Computed values

* MgAl2Te4 (No. 82), neutral vacant aluminum site (VAl): r2SCAN+rVV10 change in total supercell magnetisation on introducing a vacancy 1 μB
* Na4CuTeO6 (No. 15), neutral vacant oxygen site (VO): r²SCAN change in total supercell magnetisation on introducing a vacancy 0.00 μB
* HgCdTe2 (I-42d), neutral Hg vacancy: r2SCAN+rVV10 change in total supercell magnetisation on introducing a vacancy 0.00 μB
* Sr3B2S6 (No. 15), neutral vacant boron site (VB): r²SCAN change in total supercell magnetisation on introducing a vacancy 1 μB
* CsTeSe3 (P21/c), neutral Se vacancy: r²SCAN change in total supercell magnetisation on introducing a vacancy 0.00 μB
* Sc2AlN (No. 15), neutral vacant aluminum site (VAl): r²SCAN change in total supercell magnetisation on introducing a vacancy 0.85 μB
* orthorhombic NdNiO3, neutral vacant oxygen site (VO): r²SCAN (remark: 4f moments left out) change in total supercell magnetisation on introducing a vacancy 2 μB
* MgGa2GeN4 (Pmn21), neutral Ga vacancy: r²SCAN change in total supercell magnetisation on introducing a vacancy 3 μB
* ZnNiSi2O6 (No. 61), neutral vacant nickel site (VNi): r2SCAN+U change in total supercell magnetisation on introducing a vacancy 4 μB
* La3SbN2 (No. 164), neutral vacant nitrogen site (VN): r²SCAN change in total supercell magnetisation on introducing a vacancy 0.00 μB
* MgCoP2O7 (magnesium cobalt pyrophosphate) (No. 5), neutral vacant oxygen site (VO): r2SCAN+U change in total supercell magnetisation on introducing a vacancy 0.00 μB
* MgZnO2 (I-42d), neutral Zn vacancy: r2SCAN+rVV10 change in total supercell magnetisation on introducing a vacancy 2 μB
* Lu2TiO5 (No. 63), neutral vacant oxygen site (VO): HSE change in total supercell magnetisation on introducing a vacancy 2 μB
* CdAlBiTe (No. 160), neutral vacant tellurium site (VTe): r2SCAN+rVV10 change in total supercell magnetisation on introducing a vacancy 0.00 μB
* MgMo3S4 (No. 2), neutral vacant molybdenum site (VMo): r2SCAN+rVV10 change in total supercell magnetisation on introducing a vacancy 0.00 μB
* Ca3Pd4Si4 (Immm), neutral Ca vacancy: r²SCAN change in total supercell magnetisation on introducing a vacancy 0.00 μB